With HSE06 hybrid DFT, we obtain for a complex of a vacant In site and a Zr-on-In substitution in bixbyite indium oxide [Ia-3, no. 206] (charge state -1, total spin 1/2, In sites with CN = 6 (avg. In–O 2.18 Å) and CN = 6 (avg. 2.19 Å), point group ≈ C1) (remark: this charge is never the stable one) a total spin population on the In atoms of -0.02 electrons, a total spin population on the O atoms of 1.02 electrons and a total spin population on the Zr atoms of 0.00 electrons.